| Compound | Space group | System | Functional | Remark | Result |
|---|---|---|---|---|---|
| Ta | Im-3m, no. 229 | Ru randomly substituted for Ta, c = 3.0/100 per lattice site | PBEsol | - | typical nearest-neighbour Ru–Ru separation 4.70 Å; typical shortest Ru–Ta distance for each Ru atom 2.75 Å; typical nearest-neighbour Ta–Ta separation 2.81 Å |
| aqueous etch step in which OH⁻ breaks the Si-O bond of the Sn-silicate cluster Si(OH)3-OSn(OH)3 | - | with 3 extra explicit water molecules and 1 M etchant, via an associative route | PBE0-D3(BJ)/SMD//B3LYP-D4 | this method missed its lab check; the metal has fewer neighbors than in many solids, so may react far more easily than its film; the metal may hold too few waters; forms with a further bridge, which can be much lower, were left out | overall free-energy barrier ΔG‡ (25 °C, largest climb from the reactants or any earlier minimum) 74.4 kJ/mol; common logarithm of the transition-state theory (TST) rate per bond per second in 1 molar etchant at 25 °C -0.2 |
| Mn-substituted SiGe (F-43m, Si-site dopant fraction 6.25%, dopant concentration 1.5×10²¹ cm⁻³) | - | ordered alloy, periodic dopants in charge state q = 0, undoped lattice parameters from r2SCAN, w/o SOC | TASK on r2SCAN geometries | not checked against measurements; its carriers are neither clearly free nor bound | CBM shift upon doping, with host-core alignment 0.128 eV; CBM spectral weight 87 %; fraction of the conduction band edge state on manganese 9.0 %; Ec(minority spin) − Ec(majority spin) -0.119 eV |
| O interstitial near the interfaces of a Hf0.5Zr0.5O2/SiO2/Si(001) gate stack | - | 0.1 Å into the amorphous Hf0.5Zr0.5O2 from interface 2, the first interface of SiO2 with Hf0.5Zr0.5O2, bonded to 1 Si + 2 Zr at charge 0, bonded to 1 Si + 2 Zr at charge -2 | HISS | one site in one model; one charge is only metastable; the defect moves or rebonds away from this site; its depth differs with its charge; the same calculation in HSE06 missed its lab check | energy of the 0/-2 charge transition level above the valence-band maximum of silicon -1.44 eV |
| a-In2O3 | - | H atom (neighbours In at 2.05 Å (which has 4 O), In at 2.08 Å (5 O), In at 2.44 Å (5 O); nearest O at 2.56 and 2.65 Å) at interstitial H (charge -1; as H on metal; nearest metals In at 2.0 Å, In at 2.1 Å, In at 2.4 Å, In at 2.8 Å and In at 3.3 Å) | LAK on r2SCAN geometries | such values missed their lab check, which had only other elements; a learned potential made the glass; usually not the lowest form at this charge | quadrupolar coupling C_Q(²H) -0.025 MHz; asymmetry ηQ of the quadrupole coupling tensor 0.59 |
| HfZrO4 | Pc, no. 7 | Mg–N complex (Mg(Hf)–N(O)), polar orthorhombic phase, Hf and Zr in alternate (001) planes, charge +2, spin 1/2, on the O site with 2 Hf and 1 Zr at a mean 2.11 Å, about C1 symmetry, nucleus: Zr with 7 O at 2.09 to 2.29 Å, 3.02 Å from the atom with the most spin | r2SCAN on HSE06 geometries | - | ⁹¹Zr nuclear quadrupole coupling constant (NQCC) -32.6 MHz; Voronoi spin population of the atom 0.012 electrons |
| SiO2 on polar GaN surfaces | - | Ga atom (bonded to 3 N at 1.87 to 1.89 Å; 3.1 Å from the defect's centre; 1.1 Å into the GaN from the interface at the Ga face (0001) of GaN) at an O vacancy with added F (charge +1; 1.0 Å into the amorphous SiO2 from the interface at the Ga face (0001) of GaN) in a stack | r2SCAN ΔSCF on HSE06 geometries | atoms' shifts narrowly missed their lab check; one small model of the interface | ΔEB(Ga 2p) relative to the same atom in the defect-free system 0.72 eV |
| H interstitial in an amorphous In-Mg mixed oxide (In:Mg = 5:1 by moles of metal) | - | simulation cell of 145 atoms, sample ID 6 | r2SCAN + transition-state theory | a learned potential made the glass; the activation energy is too high, to judge by measurements on In-Ga-Zn oxides | Ea of defect diffusion in charge state +1, 100–400 °C 1.54 eV; log D0 (base 10, D0 in cm²/s) from the Arrhenius relation D = D0 exp(-Ea/kT), q = +1, 100 to 400 °C -1.5 |